crystal, system, method, remark, ¹H isotropic hyperfine parameter a [MHz], smallest-magnitude principal value of the ¹H hyperfine tensor [MHz], ¹H HFCC (intermediate-magnitude principal component) [MHz], largest-magnitude principal value of the ¹H hyperfine tensor [MHz]
amorphous InGaZnO4 of low density (4.75 g/cm³), "H atom (neighbours Ga at 1.56 Å (which has 3 O); nearest O at 2.77 and 2.97 Å) at an O vacancy holding one H (charge 0; as H on metal; the missing O was bonded to 1 Ga and 2 Zn; nearest metals Ga at 1.7 Å, Zn at 2.8 Å, Zn at 2.8 Å, In at 3.0 Å and In at 3.6 Å)", HSE06 on r2SCAN geometries, not checked against measurements; a learned potential made the glass; this form is never the stable one in HSE06, 12.5, 9.9, 10.3, 17.3